We ran HSEsol on a neutral Se self-interstitial (Seᵢ) in zinc-blende BeSe (F4̄3m, cubic) (54-site supercell) and found that its calculated largest eigenvalue gap in the neighborhood of the Fermi level is 2.585 eV and its calculated occupied-unoccupied gap is 2.585 eV. Experimentally, undoped BeSe (F-43m) has a band gap of 4.2 eV. When the (001) facet of WGeSi (Cmcm, orthorhombic) (t_film = 11.5 Å) is calculated with PW91, the calculated E_g is 0.00 eV. We ran PET-OMat-S (machine-learned potential) on ZnCdSn2As2P2 (P1) and found that its transverse sound velocity v_t of the polycrystalline aggregate is 2.421 km s⁻¹ and its θ_D from elastic constants is 269.8 K. We ran PW91 on a (010) film of WMoSi4 (about 8 Å thick ({001} on the underlying tetragonal axes)) (remark: doubtful) and found that its average DOS within approximately ±0.2 eV of the Fermi level is 0.473 states/eV per atom. When a sheet of WSSe (P3m1) (2 layers) is calculated with PBE+SOC, the ionisation energy is 4.53 eV. When VNbSe4 (P21/c) is calculated with HSE06, the magnetization M is 0.33 μB per atom. We ran PBE on a film with its surfaces parallel to the (0001) planes of Zr (~13 Å thick, outermost Zr replaced by Ti) and found that its magnetization M is 0.33 μB per atom. When Hf₂Ti₂NbN₅ (Imm2, orthorhombic) is calculated with r²SCAN, the average DOS within approximately ±0.4 eV of the Fermi level is 0.405 states/eV per atom. When SiGe₂N₄ (P2₁/m, monoclinic) is calculated with r²SCAN, the V/N is 11.7 Å3/atom. When the (010) surface of MgSnO2 (P21/m) (5.3 Å film) is calculated with PBEsol, the average distance from each atom to its closest neighbor is 2.014 Å, the slab thickness d between the centres of the outermost atoms is 3.645 Å and the minimum distance between any two atoms is 1.967 Å. We ran vdW-DF-cx on ZB GaAs and found that its isotropic aggregate V_P is 4.825 km s⁻¹, its transverse sound velocity v_t of the polycrystalline aggregate is 2.798 km s⁻¹ and its θ_D from elastic constants is 322.6 K. In the lab, GaAs (F-43m) shows a longitudinal speed of sound of 5150 m/s, a transverse speed of sound of 3.35 km/s (single crystal, 300 K, piezoelectrically active shear mode) and a Debye temperature of 345 K (cubic, 300 K). When Bi replacing Cd (BiCd) in Na₂CdPb (F4̄3m, cubic) (substituted fraction x = 1/8) is calculated with SevenNet-l3i5 (machine-learned potential), the substitutional energy is -0.19 eV. When Sc₂Zn₂AlInO₈ (Cm, monoclinic) is calculated with PBEsol, the directionally averaged hole effective mass (harmonic mean) is 0.837 mₑ. When a neutral P-on-As antisite in Ga2AlP2As (P3m1) (24-atom cell, from the pure elements) is calculated with r²SCAN (remark: doubtful: it includes the strain energy of another functional's geometry), the defect formation enthalpy ΔH_f is -0.34 eV. We ran PBEsol on the (001) facet of fcc La (Fm3̄m, cubic) (t_film = 7.7 Å) and found that its average DOS within approximately ±0.2 eV of the Fermi level is 1.237 states/eV per atom. When the (112̄0) facet of MgFeB₄ (P6/mmm, hexagonal) (t_film = 7.5 Å) is calculated with SevenNet-l3i5 (machine-learned potential), the surface energy σ is 1.59 J/m2.